DFT results

(110) surface of molybdenum with a 2×1 superstructure of oxygen in threefold hollows at half-monolayer coverage, S atom (in F3S; bonded to 3 F, and to O of the surface) of reacted SF6 (split into F3S (on O) and 3 × F (on Mo)), adsorption density 0.89 nm⁻² by PBEsol ΔSCF on r2SCAN+rVV10 geometries (remark: its lab check passed, but had no case like this; other products may be lower) => core-level S 2p3/2 binding energy (from the Fermi level, calibrated to one measured line) 167.92 eV
amorphous SiO2 with 4.1 OH per nm², S atom (in O2S; bonded to 2 O, and to O of the surface) of reacted SO2 (inserted into a surface Si-O bond), coverage 0.69 per nm² by HSE06 ΔSCF on r2SCAN+rVV10 geometries (remark: its lab check passed, but had no case like this; one small patch, and a learned potential made the glass; the surface is metastable, as it has a lower form; other products may be lower) => core-level S 2p3/2 binding energy (from the vacuum level of the adsorbate-free surface, calibrated to one measured line) 174.39 eV
amorphous Al2O3 surface at a coverage of 7.2 F atoms per nm², S atom (bonded to 2 H, and to Al of the surface; donating an H bond to F) of intact adsorbed H2S, adsorption density 0.90 nm⁻² by r2SCAN ΔSCF on r2SCAN+rVV10 geometries (remark: its lab check passed, but had no case like this; one small patch, and a learned potential made the glass; the surface is metastable, as it has a lower form; a bond of the surface opens) => core-level S 2p3/2 binding energy (from the vacuum level of the adsorbate-free surface, calibrated to one measured line) 171.14 eV
clean Cu(111) surface, S atom (bonded to 3 O and C) of intact adsorbed MeSO3H, adsorption density 1.14 nm⁻² by PBEsol ΔSCF on r2SCAN+rVV10 geometries (remark: its lab check passed, but had no case like this) => core-level S 2p3/2 binding energy (from the Fermi level, calibrated to one measured line) 168.14 eV
bare Ir(111), S atom (in OS; bonded to O, and to 2 Ir of the surface) of reacted SOCl2 (split into OS (on Ir) and 2 × Cl (on Ir)), coverage 0.98 per nm² by r2SCAN ΔSCF on r2SCAN+rVV10 geometries (remark: other products may be lower) => core-level S 2p3/2 binding energy (from the Fermi level, calibrated to one measured line) 163.36 eV
bare (100) face of TiN, S atom (bonded to 3 O and C) of intact adsorbed MeSO3H, adsorption density 0.86 nm⁻² by r2SCAN ΔSCF on r2SCAN+rVV10 geometries (remark: its lab check passed, but had no case like this; at best metastable, as a reacted form is lower) => core-level S 2p3/2 binding energy (from the Fermi level, calibrated to one measured line) 169.85 eV
zinc-blende ZnS(110), with one H2S for each top Zn, a third of them split into SH and H, surface S atom (bonded to H and Zn, and to Hf of the adsorbate; accepting an H bond from S, donating an H bond to S; level with the adsorbate-free surface's top heavy atom) beside the adsorbed product of the step S-H* + Hf(NMe2)4 → S-Hf(NMe2)3* + HNMe2, coverage 0.82 per nm² by PBEsol ΔSCF on r2SCAN+rVV10 geometries (remark: its lab check passed, but had no case like this; the surface is metastable, as it has a lower form; the product may have lower forms) => core-level S 2p3/2 binding energy (from the vacuum level of the adsorbate-free surface, calibrated to one measured line) 166.66 eV, core-level S 2p3/2 binding-energy shift (relative to the substrate's own line) 0.19 eV
(2×2)-O_hcp/Ru(0001) at θ_O = 0.25, S atom (bonded to H and C, and to Ru of the surface; donating an H bond to O) of intact adsorbed MeSH, adsorption density 0.99 nm⁻² by PBEsol ΔSCF on r2SCAN+rVV10 geometries (remark: its lab check passed, but had no case like this) => core-level S 2p3/2 binding energy (from the Fermi level, calibrated to one measured line) 163.41 eV
Ge(100)-(2×1):H,SH with one of each on every dimer and all SH along the same edge of the row, surface S atom (bonded to Ge, and to Si of the adsorbate; accepting an H bond from S; 0.1 Å below the adsorbate-free surface's top heavy atom) beside the adsorbed product of the step S-H* + SiMe3(NMe2) → S-SiMe3* + HNMe2, adsorption density 0.78 nm⁻² by HSE06 ΔSCF on r2SCAN+rVV10 geometries (remark: its lab check passed, but had no case like this; the product may have lower forms) => core-level S 2p3/2 binding energy (from the vacuum level of the adsorbate-free surface, calibrated to one measured line) 166.55 eV
bare Rh(111), S atom (bonded to 2 C, and to Rh of the surface) of intact adsorbed thiophene, coverage 1.01 per nm² by RPBE ΔSCF on r2SCAN+rVV10 geometries (remark: its lab check passed, but had no case like this; at best metastable, as a reacted form is lower) => core-level S 2p3/2 binding energy (from the Fermi level, calibrated to one measured line) 163.59 eV
hydroxylated monoclinic ZrO2(-111) surface (4.5 bridging OH/nm²), S atom (in C4H9S; bonded to C, and to Zr of the surface; accepting an H bond from O) of reacted BuSH (split into C4H9S (on Zr) and H (on O)), adsorption density 0.75 nm⁻² by PBEsol ΔSCF on r2SCAN+rVV10 geometries (remark: its lab check passed, but had no case like this; other products may be lower) => core-level S 2p3/2 binding energy (from the vacuum level of the adsorbate-free surface, calibrated to one measured line) 165.99 eV
SiO2 on Si(001), added S atom (bonded to 1 H at 1.34 Å and 1 Si at 2.12 Å with an angle of 91°; 2.7 Å into the amorphous SiO2 from the interface) at a Si dangling bond (backed by three O) with added SH (charge 0; 3.3 Å into the amorphous SiO2 from the interface) in a stack by r2SCAN ΔSCF on HSE06 geometries (remark: atoms' shifts narrowly missed their lab check; one small model of the interface) => core-level S 2p3/2 binding energy (from the valence band maximum of Si, calibrated to one measured line) 163.31 eV
bare (110) face of RuAl, S atom (in OS; bonded to O, and to 2 Ru of the surface) of reacted SOCl2 (split into OS (on Al and Ru) and 2 × Cl (on Al and Ru)), adsorption density 1.00 nm⁻² by RPBE ΔSCF on r2SCAN+rVV10 geometries (remark: its lab check passed, but had no case like this; other products may be lower) => core-level S 2p3/2 binding energy (from the Fermi level, calibrated to one measured line) 163.05 eV
H/Si0.5Ge0.5(100)-(2×1) with two H per dimer, one on each atom, S atom (in F4S, which has no bond to the surface; bonded to 4 F) of reacted SF6 (split into F4S (with no bond to the surface) and 2 × F (on Si)), adsorption density 0.82 nm⁻² by r2SCAN ΔSCF on r2SCAN+rVV10 geometries (remark: its lab check passed, but had no case like this; one random arrangement of the alloy; other products may be lower; less sure, as electrons probably drifted into a level that the hole pulls down; a charge-transfer final state, so the main line may lie higher) => core-level S 2p3/2 binding energy (from the vacuum level of the adsorbate-free surface, calibrated to one measured line) 173.82 eV